Computed values

compound  symmetry  case  functional  remark  result
hexagonal perovskite Ba5Ta4O15  -  Nb replacing Ba (Nb_Ba) (site 1 of 3), 1 out of 5  r2SCAN meta-GGA  doubtful: the cell isn't fully relaxed  total spin magnetic moment of the cell 1 μ_B; maximum atom-resolved spin moment 0.597 μ_B
Hf-Nb-Mn compound HfNbMn2  Fm-3m  (110) slab, film 6.5 angstroms in thickness  optB88-vdW  -  density of electronic states g(E) within roughly 0.2 eV on either side of the Fermi level 1.066 states/eV per atom; degree of spin polarisation around EF -38.57 %; maximum atom-resolved spin moment 1.977 μ_B
Ba3ScRu2O9  P-3m1  Ca substituting for Ba (site 1 of 2), 1 in 6  DFT (PBEsol)  -  ΔE_sub 0.61 eV
V-Pt compound VPt3  P6_3/mmc  (0001) slab, film 4.5 angstroms in thickness  r2SCAN meta-GGA  -  average distance from each atom to its closest neighbor 2.571 angstrom; film thickness measured between the outermost atomic centers 2.351 angstrom; minimum nearest-neighbour distance 2.571 angstrom
manganese germanide (Mn2Ge)  P-62m  (10-10) slab, film 5.6 angstroms in thickness  DFT (PBEsol)  -  average distance from each atom to its closest neighbor 2.408 angstrom; film thickness measured between the outermost atomic centers 3.703 angstrom; minimum nearest-neighbour distance 2.393 angstrom
Sr-Ca-Au-Ga compound SrCaAu2Ga2  P-3m1  (11-20) slab, film 9.1 angstroms in thickness  HISS  -  work function 3.36 eV
Ta-Rh compound TaRh3  R-3m  -  DFT (PBEsol)  -  computed bandgap 0.00 eV
Mg2CuInSe4  Cm  Hf substituting for In, 1 in 6  r2SCAN meta-GGA  -  lattice constant a 15.28 angstrom; lattice parameter b 4.212 angstrom; cell parameter along the c axis 7.204 angstrom; ⟨d⟩ from the doped site to its 4 NNs 2.544 angstrom; volume change per atom 0.371 %